Computed values

SevenNet-0+D3(BJ) (machine-learned potential) run on Li₂BaNb₂O₇ in I4/mmm, no. 139, neutral Li on the Nb site, 24-atom host supercell, chemical potentials taken from the elemental phases finished: defect formation energy = 10.6 eV
GGA-PBEsol run on Y₆As₂PTe₃ in P1̄, no. 2, neutral Y-site vacancy (next to 2 As, 1 P and 3 Te), 36-atom host supercell, chemical potentials taken from the elemental phases finished: defect formation energy = 3.0 eV
r²SCAN run on Ag2CdSnS4 in Pm, neutral Ag vacancy (site 1 of 2), 32-atom cell, from the pure elements finished: defect formation energy = 1.0 eV
rMS-RPBEl run on BaPt₄Pd₈ in C2/m, no. 12, neutral Ar at an interstitial site, 26-atom host supercell, chemical potentials taken from the elemental phases (remark: doubtful: it includes the strain energy of another functional's geometry) finished: defect formation energy = 4.8 eV